First-principles data

| crystal | case | method | remark | ionic polarization calculated from formal charges [μC/cm²] |
|---|---|---|---|---|
| La/Ga co-doped BaTiO$_{3}$ perovskite (4 La replacing Ba and 4 Ga replacing Ti per 8 f.u.) | stress-free SQS, single configuration, sp. gr. Cc, pseudocubic c ≥ b ≥ a | GGA-PBEsol | not checked against measurements; the cell is polar, so this may be a frozen ferroelectric's response; includes local shifts around the defects | 6.5 |